Computed values

vdW-DF2 predicts that the (100) surface of BaCuSeF in P4/nmm (4.2 Å film) (remark: doubtful: it includes the strain energy of another functional's geometry) has a surface energy per unit area of 0.5 J/m2.
DFT-PBEsol predicts that CoRhMo2 in Pmmm has a V/N of 13 Å^3/atom.
DFT-HSE06 predicts that a (100) slab of Ca2RbCl5 in Immm (6.3 Å thick) has an E_vac − E_CBM of 2.0 eV.
DFT-r2SCAN gives Re at the Ti position (Re(Ti)) in ramsdellite-type TiO2 (1-in-8 replacement) an energy of substitution of 5.8 eV.
DFT-r2SCAN predicts that a (110) slab of RuCrNbTa in P4mm (4.4 Å thick) has a net magnetization of 0.5 Bohr magnetons per atom.
r2SCAN+D3(BJ)-ATM predicts that a (0001) slab of In3Ti3Sc in P6_3/m (11.7 Å thick) has an E_vac − EF of 4.1 eV.
BEEF-vdW gives neutral H in an interstitial position (H(i)) in ordered Hf0.5Zr1.5N in Cmmm (24-atom supercell, referenced to the pure elements) (remark: doubtful: it includes the strain energy of another functional's geometry) a ΔEf of -0.4 eV.
DFT-r2SCAN gives Sb substituting for Te (site 1 of 2) in CdZn3S2Te2 in P3m1 (1 in 8) (remark: doubtful: the moment doesn't fit the electron count, so bands are partly filled on this k-mesh) a M_tot per cell of 0.556 μ_B and a max. atomic spin moment ms of 0.124 μ_B.
optB88-vdW gives In2Cu2PdPtZr2 in P-4m2 an electronic density of states near the Fermi level (within about 0.4 eV) of 0.419 states/eV per atom.
r2SCAN+D4 predicts that Al5Ga3N7As in Cm has an electronic density of states near the Fermi level (within about 0.4 eV) of 0.026 states/eV per atom.
r2SCAN+SOC predicts that Se at the As position (Se(As)) in In2Cs2As2O in C2/m (1-in-8 replacement) (remark: doubtful: it includes the strain energy of another functional's geometry) has an energy of substitution of -0.4 eV.
DFT-r2SCAN predicts that Fe2GdB2 in I4/mmm has a V/N of 13 Å^3/atom.
DFT-HSE06 gives a (010) slab of MnZrP in Pnma (7.2 Å thick) an electronic density of states near the Fermi level (within about 0.2 eV) of 0.479 states/eV per atom, a spin polarization near EF of 12.17 % and a max. atomic spin moment ms of 3.818 μ_B.
DFT (LDA) predicts that a neutral Cd vacancy (site 2 of 4) in Cd5Hg3Te8 in P-4 (32-atom cell, from the pure elements) (remark: doubtful: it includes the strain energy of another functional's geometry) has a ΔEf of 2.5 eV.
DFT-HSE06 predicts that Fe6CSi2 in P-62m has an electronic density of states near the Fermi level (within about 0.4 eV) of 0.270 states/eV per atom, a spin polarization near EF of 7.67 % and a max. atomic spin moment ms of 2.730 μ_B.
AK13 predicts that Fe substituting for Zn (site 3 of 6) in Zn8SSe7 in P1 (1 in 24) has a M_tot per cell of 4.003 μ_B and a max. atomic spin moment ms of 3.490 μ_B.
DFT-r2SCAN predicts that a (11-20) slab of AlCu2Ni in R3m (5.2 Å thick) has an E_vac − EF of 4.2 eV.
vdW-DF3-opt1 predicts that a (100) slab of SnAg2S2Se in Cmc2_1 (18.3 Å thick) has an E_vac − E_CBM of 4.9 eV.
DFT-r2SCAN predicts that a (100) slab of ZnBaP in C2/m (11.4 Å thick) has an average nearest-neighbor distance of 2.646 Å, a slab thickness between the outermost nuclei of 9.200 Å and a shortest interatomic distance of 2.322 Å.
r2SCAN+rVV10 predicts that a (11-20) slab of CuSrBaGe in R3m (4.3 Å thick) has a computed energy band gap of 0.0 eV.
DFT-r2SCAN gives Ti2Se in C2/m a formation enthalpy of -0.9 eV/atom.
DFT-r2SCAN predicts that a (110) slab of W4VTa3 in P4/mmm (11.2 Å thick) has a surface energy per unit area of 3.1 J/m2.
HISS gives GaPt2Mg in P6_3/mmc an electronic density of states near the Fermi level (within about 0.2 eV) of 0.257 states/eV per atom.
r2SCAN+SOC gives a (010) slab of VCsCl6 in C2/m (6.9 Å thick) (remark: doubtful: it includes the strain energy of another functional's geometry) a surface energy per unit area of 0.0 J/m2.